Simulation summary

Within LAK on r²SCAN geometries, an O atom (bonded to 2 In and 1 Ga; 3.28 Å from the defect) at an O vacancy holding one H (charge -1; as H on metal; the missing O was bonded to 3 In and 1 Zn; nearest metals In at 1.9 Å, In at 2.2 Å, In at 2.2 Å, In at 2.4 Å and Zn at 2.9 Å) in amorphous In-Ga-Zn oxide (In:Ga:Zn = 4:2:3) (remark: such values missed their lab check; a learned potential made the glass; it may ionize in a larger cell; metals trap two of the electrons, and in HSE06 such forms are almost never as stable as charge +1) is found to have an oxygen-17 quadrupolar coupling C_Q of 4.84 MHz. Within r²SCAN+rVV10, an unsupported (001) nanosheet comprising 2 cationic layers of m-HfO2 (P21/c) (no adsorbates) (remark: not checked against measurements; it may have no barrier to the lower form; only metastable) is found to have an avg. cation Bader charge, cation layer no. 1 from higher-vacuum-level surface of 2.59 e and an avg. cation Bader charge, cation layer no. 2 from higher-vacuum-level surface of 2.56 e. The band of the O-H stretch of hydrogen-bonded OH bonded to Si (the higher in wavenumber of 2 such; one mode per cell) at the reacting site before the step O-H* + Hf(NEtMe)4 → O-Hf(NEtMe)3* + HNEtMe on amorphous SiO2 with 4.1 OH/nm² (1.5 nm² surface cell) was studied in rev-vdW-DF2 (remark: one small patch, and a learned potential made the glass), where its ⟨d⟩ of the stretching bonds equals 0.985 Å. Within optB88-vdW//r²SCAN+rVV10, the reaction C5H9O2* → C4H9* + CO2 at a full inhibitor layer of pivalic acid (bound by tBuCOOH → C5H9O2* + ½ H2; 3.8 per nm²) on Ru(0001) (clean surface) (surface cell area 1.57 nm²) (remark: r2SCAN+rVV10 missed its lab check on layers' densities and losses; other bonds change too) is found to have a ΔE_rxn to the adsorbed products of 1.33 eV, an E_rxn, separated final state of 1.23 eV and an energy cost of desorbing the volatile by-product of -0.10 eV. A Cl atom (bonded to W; Cl-W 2.31 Å) of intact adsorbed WCl5 on p(2×2)-O/Ir(111) (0.25 ML, fcc hollow) (at a coverage of 0.98/nm²) was studied in PBEsol ΔSCF on r²SCAN+rVV10 geometries (remark: not checked against measurements; a bond of the surface opens), where its chemical shift of the chlorine 2p3/2 binding energy relative to chlorine bonded to hydrogen in HCl vapour, corrected by adding the work function of the adsorbate-free surface equals -3.75 eV. Within ωB97M-V/SMD//B3LYP-D4 with 12 explicit outer waters plus a DLPNO-CCSD(T) correction found without them, the complexation of aqueous [Sn(OH)4(H2O)2] by H2O2 to form [Sn(HO2)(OH)3(H2O)2] with loss of H2O (ligand, in any protonation state: peroxide) (remark: not checked against measurements, and ωB97M-V/SMD's mean absolute error on binding constants is 1.8 log units) is found to have a log Keq at 25 °C of -0.1. CH2N(ads) on nitrogen-terminated ε-TaN(10-11) was studied in rev-vdW-DF2 (remark: this method missed its lab check), where its energy of formation from CH4(g), NH3(g) and H2(g) equals -0.33 eV. the gas-phase dissociative ionization e⁻ + IrF2(OH) → IrF2 + OH⁺ + 2 e⁻ was studied in ωB97M-V//ωB97X-D3(BJ) (remark: not checked against measurements), where its 0 K thermochemical threshold energy equals 15.41 eV. the V_Zr center (V = vanadium) in free-standing monolayer ZrSe2 (1T polytype) was studied in rev-vdW-DF2 (remark: such values missed their lab check), where its (1-/2-) double acceptor level above the valence band equals 0.66 eV, its (1-/2-) double acceptor level below the conduction band equals -0.20 eV and its defect level ε(-1/-2) with respect to the vacuum level equals -5.11 eV. the acid dissociation [TiF3(OH)(H2O)2] ⇌ [TiF3(OH)2]⁻ + H2O + H⁺ in aqueous solution was studied in r²SCAN-D4/SMD//B3LYP-D4 with 12 explicit outer waters (remark: the same calculation in ωB97M-V/SMD missed its lab check; the method's mean absolute error on like measurements is 2.6 log units), where its acidity constant pK_a at 25 °C equals 3.7. Within r²SCAN-D4//PBE0-D3(BJ), the gas-phase reaction CH3N(CH3)CH2C(CH3)O → CH3N(CH2)CH3 + CH3CO (remark: not checked against measurements) is found to have a molar enthalpy of reaction at 298 K of 282.2 kJ/mol. Within r²SCAN ΔSCF, a hydroxyl's O at an O vacancy holding two H (charge +2) in amorphous In-Ga-Zn oxide (In:Ga:Zn = 1:2:1) (remark: a learned potential made the glass; some sites include a lasting rearrangement of the glass) is found to have a 1-standard-deviation spread of the O 1s XPS chemical shift over 4 sites of 0.51 eV. An In atom (bonded to 5 O and 1 H; to 6 O without the defect; 1.90 Å from the defect) at an O vacancy holding two H (charge 0; as two H on metals; the missing O was bonded to 2 In, 1 Ga and 1 Zn; nearest metals Ga at 2.0 Å, In at 2.4 Å, Zn at 2.4 Å, In at 2.5 Å and In at 3.2 Å) in amorphous indium gallium zinc oxide with an atomic ratio of In:Ga:Zn = 4:1:1 was studied in DFT-r2SCAN (remark: not checked against measurements; a learned potential made the glass; with the core hole its sign may differ), where its initial-state In 1s core-level binding energy shift relative to the In average in the defect-free film equals 0.12 eV and its In 1s binding energy shift in the initial-state approximation, relative to the same atom without the defect equals -0.16 eV. an interstitial O2 molecule in amorphous In-Ga-Zn oxide (In:Ga:Zn = 1:3:6) (at a void-edge site hosting molecular O2 (S = 1) at q = 0, neither O coordinated to a metal, EF = EC, O2 gas reference) was studied in DFT-HSE06 (remark: a learned potential made the glass; not checked against measurements, and a related check on crystals missed; without dispersion; one site in one model), where its energy required to form the defect in charge state 0 equals 1.33 eV and its energy required to form the defect in charge state -1 equals 0.23 eV. Within scalar-relativistic ωB97M-V, a neutral Ti atom interacting with a neutral Nb atom in vacuum (zero of energy at infinitely separated atoms, lowest electronic state obtained) (remark: not checked against measurements) is found to have an interaction potential at an internuclear distance of 0.6 Å of 879.5 eV, an interaction potential at an internuclear distance of 0.7 Å of 520.7 eV, an interaction potential at an internuclear distance of 0.8 Å of 303.6 eV, an interaction potential at an internuclear distance of 0.9 Å of 179.0 eV, an interaction potential at an internuclear distance of 1 Å of 108.8 eV and an interaction potential at an internuclear distance of 1.1 Å of 65.55 eV. One He atom in Al2SiO5 glass (passing through a ring of 3 Al, 3 Si and 6 O at one periodic cell's bottleneck, centred 1.84 Å from the nearest atom of the undisturbed structure, closest contact 2.15 Å between He of the gas and O of the glass) was studied in rev-vdW-DF2 on r²SCAN+rVV10 geometries (remark: not checked against measurements; a learned potential made the glass), where its gas permeation barrier, taken as the maximum insertion energy along the easiest path through the glass with respect to the free gas equals 0.91 eV and its activation energy for diffusion, from the most stable site to the top of the easiest path through the glass equals 0.97 eV. Within DFT-HSE06, Te incorporated on the O sublattice (Te(O)) in m-O2Zr (3-coordinate O site, mean O–Zr bond length 2.09 Å, spin-only moments 1 μB (charge +3) and 0 μB (charge +2), charge +3 in a higher-lying local minimum) (remark: it has rearranged away from the named sites; one charge is never the lowest (negative U); the host also self-traps holes; such energies were too low in their lab check) is found to have a classical (Franck-Condon) emission energy for radiative hole capture at charge +2 of 1.08 eV and a vertical hole photoionization energy of the defect in charge state +3 of 2.95 eV. the reaction OCHC(O)O* + O* → OC(O)CO* + OH* on the Cu(111) surface was studied in r²SCAN+rVV10//rev-vdW-DF2 (remark: the same calculation in rev-vdW-DF2 missed its lab check), where its barrier height from the separately adsorbed reactants equals 0.79 eV. Within r²SCAN+rVV10, the reaction [C2H3O2]* + MoO2Cl2 → Cl* + [C2H3O2]MoO2Cl* at a full inhibitor layer of acetic acid (bound by AcOH + OH* → C2H3O2* + H2O; 3.9 per nm²) on amorphous Ta2O5 with 4.7 OH per nm² (1.27 nm² cell) (remark: not checked against measurements; in the adsorbed product the ligand only bridges to the surface; one patch of a glass that a learned potential made; the reference layer relaxed to a lower form; the slab has a lower form) is found to have an E(adsorbed products) − E(separated reactants) of -0.92 eV. NaCl-type AlN with Sc substituting 4.17% of the cations (zero stress, one Al46Sc2N48 special quasirandom structure (SQS)) was studied in HSE06 on r²SCAN+rVV10 geometries (remark: not checked against measurements), where its highest occupied level relative to that of the wurtzite phase, aligned at the anions equals 0.95 eV and its conduction-band offset relative to the wurtzite phase, aligned at the anions equals 0.35 eV. Within PBE0-D3(BJ), the gas-phase reaction CoHCl → Co + HCl is found to have an absolute value of the TS imaginary frequency of 78 cm^-1, a breaking Co-H bond length in the transition state of 1.880 Å, a breaking Co-Cl bond length in the transition state of 2.930 Å and an internuclear distance of the partially formed Cl-H bond in the activated complex of 1.356 Å. wurtzite GaN with Mg on 25% of the cation sites and Zr on 25% of the cation sites (stress-free, one quasi-random Ga24Mg12Zr12N48 cell) was studied in r²SCAN+rVV10, where its average Bader charge of Ga equals 1.63 e, its average Bader charge of Mg equals 1.70 e, its average Bader charge of Zr equals 2.29 e and its average Bader charge of N equals -1.81 e. Within PBE0-D3(BJ)//ωB97X-D3(BJ), Mo(OH)⁺ formation from gas-phase MoF(OH) (e⁻ + MoF(OH) → Mo(OH)⁺ + F + 2e⁻) (remark: not checked against measurements) is found to have a 0 K thermochemical threshold energy of 12.84 eV. Within optB88-vdW//r²SCAN+rVV10, the reaction Ge-H* + GeH4 → Ge-GeH3* + H2 on H/Ge(100)-(2×1) at one H per dimer atom (surface cell area 1.28 nm²) (remark: r2SCAN+rVV10 missed its lab check on barriers; other bonds change too) is found to have an activation barrier from the adsorbed state of 1.57 eV and a TS energy relative to separated reactants of 1.30 eV. Within r²SCAN+rVV10, NaCl-type Al0.75Sc0.25N with Y substituting 16.7% of the cations (zero stress, one Al28Sc12Y8N48 special quasirandom structure (SQS)) (remark: not checked against measurements) is found to have an a-axis lattice parameter of 4.344 Å. Within r²SCAN-D4//ωB97X-D3(BJ), dissociative electron ionisation of isolated Ge(NCO)4 (products: Ge(NCO)3, NCO⁺, 2 e⁻) (remark: not checked against measurements) is found to have a 0 K thermochemical threshold energy of 15.59 eV. the gas-phase reaction CoCp(CO)2 + SiCl(OSiH3)3 → CoCl(CO)2 + Si(OSiH3)3(cyclo[CHCHCHCHCH]) (second reactant: a molecular model of a chloride; surface modeled: silica) was studied in PBE0-D3(BJ)//ωB97X-D3(BJ) (remark: not checked against measurements), where its enthalpy of the singlet transition state relative to the separated reactants at 298 K equals 174.2 kJ/mol. Within rev-vdW-DF2 with HSE06 band edges, Au incorporated on the Si sublattice (Au(Si)) in orthorhombic N2OSi2 (Cmc21, #36) (chemical potentials referenced to the elemental phases) (remark: not converged with the cell's size; not checked against measurements) is found to have an energy of defect formation with the Fermi level at the gap centre of 8.91 eV and a most stable charge state with the Fermi level at midgap of -1 e. dissociative electron ionisation of isolated Nb(SH)3 (products: Nb(SH)2, SH⁺, 2 e⁻) was studied in B2GP-PLYP-D3(BJ)//ωB97X-D3(BJ) (remark: not checked against measurements; the neutral has a lower form), where its 0 K thermochemical threshold energy equals 13.89 eV. SiMe2(NMe2)2 adsorbed on AlN(0001), with NH2 on three in four of the top Al atoms and NH3 on the rest (molecular adsorption, coverage 1.00 nm⁻²) was studied in HSE06-D3//r²SCAN+rVV10 (remark: not checked against measurements; the slab has an unscreened polarization field), where its binding energy to the surface (negative if bound) equals -0.59 eV. Within r²SCAN ΔSCF, an O atom (neighbours Ga at 1.91 Å (which has 5 O), Zn at 1.92 Å (4 O), In at 2.13 Å (5 O)) in low-density amorphous InGaZnO4 (5.53 g/cm³) (quenched structure 2, no defects) (remark: not checked against measurements; a learned potential made the glass) is found to have an O 1s core-level binding energy shift relative to the O average in the defect-free film of -0.57 eV. HfO2 (polar orthorhombic, Pca2_1) co-doped with Al on 12.5% and Ti on 6.25% of cation sites, with charge-compensating vacancies on 3.12% of the O sublattice (stress-free, one Hf26Al4Ti2O62 SQS, monodomain, 1 = long axis, 3 = polarization direction with fluorite as the nonpolar reference) was studied in r²SCAN+rVV10 (remark: not checked against measurements; the polar phase is strongly distorted; uncertain, as one strain is very soft), where its piezoelectric strain coefficient d33 equals -5.4 pm/V, its piezoelectric strain coefficient d31 equals -5.1 pm/V, its piezoelectric strain coefficient d32 equals -1.6 pm/V, its piezoelectric strain coefficient d15 equals -7.8 pm/V and its piezoelectric strain coefficient d24 equals 9.2 pm/V.